{"compound": "ordered In₀.₅Ga₀.₅N", "space_group": "P3m1", "system": "(112̄0) biaxial strain, ε = -1.5%", "method": "DFT-PBE", "a [Å]": 3.371, "lattice constant c [Å]": 5.478, "theoretical density [g/cm^3]": 6.462, "mean distance to the closest neighbouring atom [Å]": 2.001, "shortest Ga–X distance (X in the first shell) [Å]": 1.931, "d_max from Ga to its first coordination shell [Å]": 2.049}
{"compound": "PtMg₂", "space_group": "Fm3̄m", "system": "in the PtIn₂ lattice", "method": "DFT-PBEsol", "lowest zone-center optical phonon frequency (negative if imaginary) [1/cm]": 167.3}